{"formula": "rhombohedral SiP", "sg": "R3m", "case": "isolated sheet, 1-layer", "xc": "HSE06+BSE", "exciton binding energy (lowest direct state) [eV]": 0.558, "photon energy of the first optically allowed exciton resonance [eV]": 2.397}
{"formula": "orthorhombic K2Li4SbAs", "sg": "Pmm2", "xc": "PBEsol", "harmonic mean of the directional hole effective masses [m_e]": 0.345, "G_VRH [GPa]": 12.26, "isotropic Young's modulus in the Voigt–Reuss–Hill (VRH) scheme [GPa]": 30.36, "Γ-point frequency of the computational cell's topmost phonon branch [cm-1]": 430.6, "excess enthalpy over a mechanical mixture of Pmmn KLi2As and Pmmn KLi2Sb [meV atom⁻¹]": 6.177, "VRH Poisson's ratio": 0.238}
{"formula": "orthorhombic Ni5Ge(110)", "sg": "Cmme", "case": "film thickness 6.0 Å", "xc": "MACE-MPA-0 (machine-learned potential)", "E_surf [J/m²]": 1.9}
{"formula": "tetragonal HfTiCu(110)", "sg": "P4/nmm", "case": "film thickness 4.3 Å", "xc": "PBEsol", "density of electronic states g(E) within roughly 0.2 eV on either side of the Fermi level [states/eV per atom]": 1.663}
{"formula": "kotulskite (PdTe)", "sg": "P6_3/mmc", "xc": "r2SCAN+rVV10", "density of electronic states g(E) within roughly 0.2 eV on either side of the Fermi level [states/eV per atom]": 0.502, "mean Fermi velocity ⟨vF⟩ [10⁵ m/s]": 5.929}
{"formula": "monoclinic Co2Ni2GeSi3", "sg": "Pm", "case": "substitutional Ir impurity at the Co site (10-fold site), on 1 of 8 sublattice sites", "xc": "PBEsol", "density of electronic states g(E) within roughly 0.4 eV on either side of the Fermi level [states/eV per atom]": 0.359}
{"formula": "ε-TaN(10-10)", "sg": "P-62m", "case": "film thickness 12.0 Å", "xc": "PBEsol", "E_surf [J/m²]": 3.0}
{"formula": "Ga2Al6B8CN15", "sg": "P1", "xc": "LDA", "remark": "doubtful", "maximum spin magnetic moment on a single atom [μB]": 0.000}
{"formula": "Ta8W", "sg": "I4/mmm", "case": "neutral Ta vacancy (14-fold site), 27-atom cell", "xc": "r²SCAN", "avg. 1NN radial relaxation around the defect (+ outward, − inward) [angstrom]": -0.026, "largest displacement magnitude among host-lattice atoms [angstrom]": 0.138}
{"formula": "orthorhombic Ba5Sb4(001)", "sg": "Cmce", "case": "film thickness 9.0 Å", "xc": "LDA", "ionisation energy [eV]": 2.3}
{"formula": "rhombohedral GeBi2Te4", "sg": "R-3m", "case": "substitutional Ag impurity at the Ge site, on 1 of 4 sublattice sites", "xc": "r2SCAN+rVV10", "lattice constant a [angstrom]": 4.325, "unit-cell edge length c [angstrom]": 41.37, "average distance from the dopant site to its 6 nearest neighbors [angstrom]": 2.987, "relative change in volume per atom [%]": -1.875}
{"formula": "trigonal Y3NiGa3Si2", "sg": "P31m", "case": "neutral Si on the Ga site, 27 atoms per supercell", "xc": "r²SCAN", "avg. 1NN radial relaxation around the defect (+ outward, − inward) [angstrom]": -0.037, "largest displacement magnitude among host-lattice atoms [angstrom]": 0.097}